DFT results

According to r²SCAN, the (010) surface of CaNiIn2 (Cmcm) (ending in Ca over 2 In) has a surface energy σ of 0.8 J m-2.
According to r²SCAN, the VAl10(100) surface (Fd-3m, No. 227) (terminated by half a plane of Al over 2 Al) has a surface energy σ of 1.3 J m-2.
According to r²SCAN, the (001) surface of La5Au2 (C2/c) (ending in La over Au) has a surface energy σ of 0.8 J m-2.
At the r2SCAN+rVV10 level, the CaY2Te2Se2(10-1) surface (P2/m, No. 10) (terminated by half a plane of YSe2 over Te) shows a surface energy σ of 0.6 J m-2.
According to r2SCAN+U, the rutile-type manganese difluoride(101) surface (terminated by F over Mn) has a surface energy σ of 0.6 J m-2.
At the r2SCAN+rVV10 level, the RbVP2S7(10-1) surface (C2, No. 5) (terminated by S over P, S, S and RbVS) shows a surface energy σ of 0.3 J m-2.
At the r2SCAN+U level, the NiPtF6(0001) surface (R-3, No. 148) (terminated by half a plane of Ni over 3 F) shows a surface energy σ of 0.8 J m-2.
According to r²SCAN, the (111) surface of YPt2 (Fd-3m) (ending in half a plane of Pt over Y) has a surface energy σ of 1.7 J m-2.
According to r²SCAN, the double perovskite Sr2YbSbO6(10-1) surface (terminated by O over O and O) has a surface energy σ of 1.4 J m-2.
According to r²SCAN, the Y4ZrN5(110) surface (I4/m, No. 87) (terminated by Y over N) has a surface energy σ of 1.8 J m-2.
According to r²SCAN, the GdSnO(100) surface (P4/nmm, No. 129) (terminated by half a plane of GdSnO over GdSnO) has a surface energy σ of 0.9 J m-2.
According to r²SCAN, the melilite-type Ba2ZnGe2OS6(100) surface (terminated by S over Ba) has a surface energy σ of 0.6 J m-2.
At the r²SCAN level, the Nb2O3F3(01-12) surface (R-3m, No. 166) (terminated by half a plane of OF over Nb) shows a surface energy σ of 0.9 J m-2.
According to r²SCAN, the (012) surface of BaTi4O9 (Pmmn) (ending in O over Ba (out of BaTi2O), TiO3, Ti, O, O, O, O, Ti2O (out of BaTi2O) and O) has a surface energy σ of 0.8 J m-2.
According to r2SCAN+rVV10, the C9H4MnN2O4(001) surface (P2_1/c, No. 14) (terminated by H (out of CH2) over N (out of NH), C, H (out of NH), C, N, CH (out of CH2) and C) has a surface energy σ of 0.5 J m-2.
According to r²SCAN, the (100) surface of FeCo (Fd-3m) (ending in FeCo over FeCo) has a surface energy σ of 2.8 J m-2.
At the r²SCAN level, the MgIn2F4(010) surface (C2/c, No. 15) (terminated by 2 F over 2 In) shows a surface energy σ of 0.3 J m-2.
At the r2SCAN+rVV10 level, the ordered GaSb0.75As0.25(100) surface (P-43m, No. 215) (terminated by half a plane of SbAs over 2 Ga) shows a surface energy σ of 0.9 J m-2.
According to r2SCAN+rVV10, the Cs2SiAs2(010) surface (Ibam, No. 72) (terminated by Cs over As) has a surface energy σ of 0.2 J m-2.
According to r²SCAN, the bcc iron(211) surface (terminated by Fe over Fe) has a surface energy σ of 2.6 J m-2. Experiment gives Fe (δ, Im-3m) a mean surface energy of 2.22 J/m² (high temperature, printed temperature unit doubtful).
According to r2SCAN+rVV10, the C28H22CuN8O6(010) surface (P-1, No. 2) (terminated by H over O (out of CHO), H, half a plane of H, H, 2 N, C, CH (out of CHO) and O) has a surface energy σ of 0.2 J m-2.
At the r²SCAN level, the DyMoB4(100) surface (Pbam, No. 55) (terminated by B (out of DyMoB) over B, DyMoB (out of DyMoB2) and B) shows a surface energy σ of 2.9 J m-2.
According to r²SCAN, the YCoC2(100) surface (Amm2, No. 38) (terminated by half a plane of Y over CoC2) has a surface energy σ of 2.0 J m-2.
According to r²SCAN, the CaPdP2O7(001) surface (Imma, No. 74) (terminated by half a plane of Pd over 2 O) has a surface energy σ of 0.7 J m-2.
At the r²SCAN level, the (010) surface of SrCaCuGeSi2 (Fmmm) (ending in half a plane of SrCa over CuGeSi2) shows a surface energy σ of 1.2 J m-2.
According to r²SCAN, the MgNbPd6(101) surface (P4/mmm, No. 123) (terminated by half a plane of MgPd over 2 Pd) has a surface energy σ of 2.0 J m-2.
At the r²SCAN level, the (10-10) surface of Nb5Si3 (P63/mcm) (ending in Si over Nb) shows a surface energy σ of 2.3 J m-2.
According to r²SCAN, the Fe2Al(0001) surface (P-3m1, No. 164) (terminated by half a plane of Al over Fe) has a surface energy σ of 2.5 J m-2.
According to r2SCAN+U, the Ba2Ni3O8(110) surface (C2/m, No. 12) (terminated by O over O and Ba) has a surface energy σ of 0.7 J m-2.
According to r²SCAN, the niobium subcarbide(0001) surface (P-3m1, No. 164) (terminated by Nb over C) has a surface energy σ of 2.6 J m-2.
According to r²SCAN, the Bi2Cu3O8(001) surface (P2_1/c, No. 14) (terminated by half a plane of Cu2O4 over BiO2) has a surface energy σ of 0.7 J m-2.
According to r²SCAN, the antiperovskite Mn3PdN(111) surface (Pm-3m, No. 221) (terminated by half a plane of N over Mn3Pd) has a surface energy σ of 1.7 J m-2.